DFT results

compound	space group	functional	average net Bader charge per C atom [e]	average net Bader charge per H atom [e]	average net Bader charge per N atom [e]	average net Bader charge per S atom [e]
thiocarbamide (CH$_4$N$_2$S)	Pmc2$_1$, No. 26	r2SCAN+rVV10	0.99	0.47	-1.31	-0.23